First-principles data

Ru2MnNb (space group P4/mmm), neutral Nb-on-Mn antisite defect, 32-site supercell, all Δμ = 0 relative to the elemental phases; PET-OMat-S (machine-learned potential); E_form -0.3 eV